SiCl4 adsorbed on hydroxylated wurtzite ZnO(10-10), with 3.0 terminal OH, 3.0 bridging OH and 3.0 H2O per nm² (not dissociated, surface concentration 0.75E14 cm-2) was studied in r2SCAN+rVV10 (remark: partly dissociated, with a bond stretched by over 18%; at best metastable, as a reacted form is lower in r2SCAN+rVV10; a bond of the surface opens), where its shortest bond length between an Cl atom of the adsorbate and an Zn atom of the surface equals 2.45 Å, its shortest bond length between an Si atom of the adsorbate and an O atom of the surface equals 1.75 Å, its shortest H-bond distance r(H···Cl), surface O-H donor equals 2.15 Å and its maximum adsorption-induced Si–Cl bond length change equals 0.413 Å.